First-principles data

With PET-MAD-S 1.6 (machine-learned potential), we obtain for monoclinic VWGe4 (space group C2/m, no. 12) a highest phonon frequency at q = 0 for the cell used in the calculation of 299.1 cm^-1. With HSE, we obtain for cubic SrAg (space group Pm-3m, no. 221) a theoretical band gap of 0.00 eV. Calculations on ScRhAu2 (space group I4/mmm) with HSE yield a N(E) within ~0.2 eV of E_F of 0.246 states/eV per atom and an average electron speed at the Fermi level of 5.655 10⁵ m/s. With r²SCAN, we obtain for rocksalt CaO (space group Fm-3m, no. 225) ((111) biaxial strain, ε = -1.6%) an energy difference ΔE with respect to the unstrained lattice of 5.697 meV/atom and a direction-averaged in-plane stress σ_ip (positive for tension) of -4.226 GPa. With GGA-PBEsol, we obtain for MgHgSe2 (space group I-42d) (+1% uniaxial strain along [001]) an energy difference ΔE with respect to the unstrained lattice of 0.211 meV/atom and a stress along the uniaxial loading direction (positive for tension) of 0.250 GPa. With GGA-PBEsol, we obtain for trigonal BaPdAsO6 (space group P312, no. 149) an atomic volume of 14.2 Å³/atom. Calculations on monoclinic Zn2GaAl2 (space group P2/m, no. 10) with HSE (remark: doubtful: it includes the strain energy of another functional's geometry) yield a formation energy of 0.13 eV per atom. Calculations on full-Heusler Ba2AuSb with PET-MAD-S 1.6 (machine-learned potential) yield an atomic volume of 35.1 Å³/atom. With r²SCAN, we obtain for monoclinic La2Ag2O5 (space group C2/m, no. 12) a lowest zone-centre optic mode frequency (negative when imaginary) of 68.51 cm^-1. Calculations on orthorhombic Ir3Zn (space group Cmmm, no. 65) with mBEEF yield a theoretical band gap of 0.00 eV. Calculations on AlZr2Au3 (space group P4/mmm) with vdW-DF-cx yield a formation energy of -0.53 eV per atom. With r2SCAN+SOC, we obtain for tetragonal BaMgSnSe4 (space group P4/nbm, no. 125) (remark: doubtful: it includes the strain energy of another functional's geometry) a formation energy of -1.34 eV per atom.